Calculated properties

HF attack on an Al(OH)2(H2O)-PH2 cluster representing AlP with Al–P bond rupture in aqueous medium, 3 further explicit waters, etchant at 1 mol/L, a path on which the metal first binds the new group | PBE0-D3(BJ)/SMD//B3LYP-D4 (remark: this method missed its lab check; the change with temperature is unreliable; the metal has fewer neighbors than in many solids, so may react far more easily than its film; the metal may hold too few waters; ωB97M-V's barriers on metals are below measured ones) | log10 of the pseudo-first-order Eyring rate constant per bond in s⁻¹ at 80 °C and 1 mol/L etchant 6.6
CuLaP2S6 monolayer isostructural with monolayer CuInP2S6, in a form with no polar shift, on its own relaxed lattice | DFT (LDA) (remark: not checked against measurements) | ΔE relative to the polar state 271.82 meV per 10-atom cell
Ga replacing As near the interface between pseudomorphic In0.5Ga0.5As and the InP(001) substrate, 1.0 Å into the In0.5Ga0.5As from interface 1, at a site bonded to 1 Ga + 3 In | DFT-HSE06 (remark: one site in one model) | net magnetic moment (spin only) in charge state 0 0.00 Bohr magnetons | nearest-neighbor distance of the Ga atom, to Ga, charge state 0 2.408 Å | partial charge of the gallium atom from intrinsic atomic orbitals, charge state 0 -0.24 e
dimerized Si(100)-(2×1) with one terminal Si-Cl bond per dimer atom, etch step Cl2(g) → Cl (held as an anion, near the surface but with no covalent bond to it) + Cl (on the site's own Si and its neighbour Si), with the surface's Si-Si parted (the first reaction of Cl2 near the Si-Ge back bond of (*Ge)(*Si)(*SiCl)SiCl; Ge in place of one of the site's Si neighbours), 1.18 nm² cell | r2SCAN+rVV10 (remark: this method missed its lab check on barriers; another bond may react more easily) | forward barrier from the adsorbed state 0.65 eV | E_TS (relative to separated reactants) 0.46 eV | reverse activation barrier 0.71 eV | overall reaction barrier, taken as the greatest climb from any state to one after it 0.65 eV
migration of the B atom from a deeper site toward the Si-terminated (021) surface of ZrSi2, axes c < a < b, 1.6 B atoms/nm², from its most stable site up to 2.58 Å deep to that on the surface | rev-vdW-DF2 (remark: not checked against measurements; metastable, as a structure with a displaced host atom lies lower; the saddle leads to a state with a displaced host atom) | E_a (overall, without ZPE) 0.39 eV | ΔZPE‡ -0.02 eV | preexponential factor A at 300 °C 6.9e+12 s⁻¹
dissociation step *CH3N(CH)CH → *CH3NCH + *CH on the (110) facet of RuAl terminated by both Al and Ru | r2SCAN+rVV10//rev-vdW-DF2 (remark: not checked against measurements; the slab's lower magnetic state isn't used) | surface reaction energy ΔE, each adsorbate in its own cell -1.34 eV
corundum (Al2O3), carbon–carbon defect pair (C_O–C_O), charge 0, spin 1, about C1 symmetry, nucleus: O with 4 Al at 1.83 to 2.06 Å, 3.48 Å from the atom with the most spin | PBEsol on HSE06 geometries | ¹⁷O hyperfine coupling (A_xx + A_yy + A_zz)/3 -9.07 MHz | anisotropic ¹⁷O hyperfine coupling constant b (A∥ = a + 2b) -1.90 MHz | nuclear quadrupole coupling constant of ¹⁷O 1.89 MHz | net unpaired spin inside the atomic Voronoi polyhedron 0.026 electrons
a shorted capacitor of polar (Pca21) HfO2 (001) between Ir(110) electrodes, 8 cation planes thick, fcc Ir strained to fit the film, abrupt single-domain model, polarization counted from cubic fluorite, polarized from bottom to top, with one O moved from the film's outermost layer into the electrode at the top interface, one per 79 Å², neutral cell, planes counted from the interface that the polarization points away from | r2SCAN+rVV10 (remark: not checked against measurements; an electrode reconstructed; the defect may be spread over several sites) | DOS(E_F) of cation plane 7 0.0047 per eV per cation | DOS(E_F) of cation plane 8 0.096 per eV per cation
(101)-oriented α-cristobalite SiO2 with a single-silanol surface concentration of 4.9 × 10¹⁴ cm⁻², V atom (in Cl2HOV; bonded to O and 2 Cl, and to O of the surface) of the adsorbed product of the step O-VCl3* + H2O → O-VCl2(OH)* + HCl (earlier: VCl4 binds at O-H and loses Cl as HCl), coverage 0.61 per nm² | r2SCAN+rVV10 (remark: the product may have lower forms) | bond distance R(V–O) 1.72 Å | minimum V–Cl bond length 2.16 Å | longest V–Cl bond 2.22 Å | length of the V-O bond to the substrate 1.76 Å | Δz above the uppermost heavy atom of the adsorbate-free surface 1.2 Å
SiH3SiH2 adsorbed on Ru/Si-terminated CsCl-type RuSi(110) precovered with 16.5 Ru per nm², 0.97 nm² cell | r2SCAN+rVV10//rev-vdW-DF2 (remark: the same calculation in rev-vdW-DF2 missed its lab check on clean surfaces; may include the slab's own magnetism; the program warned about an electronic state; an adsorbed state may be short-lived; a bond is so stretched that an adsorbate may be little more than its pieces) | shift in adsorption energy vs. the clean surface (positive if weaker) -0.12 eV
the second transition state in the aqueous cleavage of the Si-N bond of Si(NH2)2(OH)-NH2 (a cluster model of silicon nitride) by H2PO4⁻, 3 further explicit waters, etchant at 1 mol/L, associative path; at this point: Si-N breaks | B3LYP-D4/C-PCM | r(Si–N_leaving) 2.732 Å | magnitude of the unstable-mode frequency 95 1/cm
C vacancy with added 3 H near the interface of SiO2 on the polar faces of 4H-SiC, 3.8 Å into the 4H-SiC from interface 1, the Si face, (0001), of 4H-SiC against SiO2 | DFT-HSE06 (remark: one site in one model) | net magnetic moment (spin only) in charge state +3 0.00 Bohr magnetons
Pt growth on Pt(111) by thermal ALD, half-cycle A: Pt(CH2CHCH2)2, half-cycle B: NH3, doses: 10 Pa for 2 s then 100 Pa for 10 s, with 5 s purges | a mean-field microkinetic model on rev-vdW-DF2 (worse than guessing on published processes) (remark: this model missed its lab check; the precursor already loosens a ligand as it lands; the model has no sink for the precursor's carbon, so any that stays limits growth; unlimited, CVD-like growth from an endless supply of gas, with solid C favoured) | net Pt GPC at 100 °C 63 atoms/nm² | net Pt GPC at 200 °C 15000 atoms/nm² | net Pt GPC at 400 °C 20 atoms/nm²
amorphous In-Ga oxide (In:Ga = 3:1), O atom (bonded to 4 In; 3.38 Å from the defect) at an O vacancy with one H 2.3 Å away (charge -1; as H on metal; the missing O was bonded to 3 In; the metals nearest to the vacant site are In at 1.3 Å, In at 2.0 Å, In at 2.5 Å, In at 3.7 Å and In at 3.8 Å) | LAK on r2SCAN geometries (remark: such values missed their lab check; a learned potential made the glass; the structure isn't a minimum in HSE06; it may ionize in a larger cell; metals trap two of the electrons, and in HSE06 such forms are almost never as stable as charge +1) | ¹⁷O quadrupole coupling C_Q (eQV_zz/h) 1.23 MHz
gas-phase reaction (MeCp)Rh(1,3-chd) + CH3SH → Rh(CH3S)(1,3-chd) + MeCpH, MeCpH: 1-methylcyclopentadiene, chd: 1,3-cyclohexadiene | PW6B95-D3(BJ)//ωB97X-D3(BJ) (remark: the same calculation in ωB97M-V missed its lab check on activation energies; the saddle lies below the separated products; part of the path wasn't followed, so the barrier may be higher) | ΔH‡ (298 K, singlet path, vs. separated reactants) 84.8 kJ mol⁻¹
hydroxylated bixbyite In2O3(111), with 3.4 bridging OH per nm², C atom (bonded to H and 2 O, and to O of the surface) of intact adsorbed HCOOH, coverage 0.56 per nm² | HSE06 ΔSCF on r2SCAN+rVV10 geometries (remark: at best metastable, as a reacted form is lower) | C 1s binding energy (referenced to the vacuum level of the adsorbate-free surface, calibrated to one measured line) 293.00 eV